Simulation summary

Calculations on a titanium dopant on a niobium site (Ti_Nb) in beta-Nb₂C (1 in 18) with r²SCAN+rVV10 yield a ΔE_sub of -0.08 eV.
Calculations on the neutral selenium vacancy (V_Se) (next to 2 Al and 1 As) in AlAsSe₃ in C2/m, No. 12 (30-atom cell) with HISS yield a computed maximum bandgap in the neighbourhood of the Fermi energy of 1.449 eV and a computed occupied-unoccupied gap of 0.663 eV.
With DFT (PBEsol), we obtain for In₅Ti₄Sc in P4/mmm, No. 123 an average volume per atom of 19.0 Å³/atom.
Calculations on the (112̄0) face of LaLi₂NaP₂ in P3̄m1, No. 164 (10.7 Å film) with HISS yield a computed direct band gap of 1.955 eV.
With MACE-MPA-0 (machine-learned potential), we obtain for the (100) surface of SrIn5 in Cmmm (4.7 Å film) a surface energy σ of 0.45 J/m2.
Calculations on Cd substituting for Al in β1-Cu3Al in Fm-3m (25% Cd) with DFT (LDA) (remark: doubtful: the k-mesh, or the interpolation on it, may be too coarse) yield a D(E) averaged from about 0.4 eV below to about 0.4 eV above EF of 0.296 states/eV per atom.
Calculations on the (112̄0) face of Zn₂Hg₂SeTe₃ in P3m1, No. 156 (10.9 Å film) with EV93 yield a conduction band minimum below the vacuum level of 3.75 eV.
Calculations on the (112̄0) face of HfSrP₂ in R3m, No. 160 (5.7 Å film) with DFT (PBEsol) (remark: doubtful: the gap is so narrow that the bands may be crossed or inverted) yield a computed direct band gap of 0.202 eV.
With TM, we obtain for the neutral niobium self-interstitial (Nbᵢ) in NbZnF₆ in P312, No. 149 (24-atom cell) a D(E) averaged from about 0.4 eV below to about 0.4 eV above EF of 0.585 states/eV per atom.
With hybrid DFT (HSE06), we obtain for a neutral ruthenium antisite on the platinum site (Ru_Pt) (5-fold site) in Pt₃RuCa₂Si₄ in P4̄m2, No. 115 (30-atom cell, from the pure elements) (remark: doubtful: it includes the strain energy of another functional's geometry) a formation energy E_f of 1.28 eV.
With DFT (PBEsol), we obtain for a neutral Mg-on-Al antisite in CaMgAl in C2/m (36-atom cell, from the pure elements) a formation energy E_f of 0.31 eV.
Calculations on a neutral Sn-on-S antisite (site 3 of 3) in Pb4SnS3Se2 in Imm2 (30-atom cell) with DFT (r2SCAN) yield an average nearest-neighbor outward relaxation at the defect site of 0.057 Å and a maximum host-atom displacement of 0.158 Å.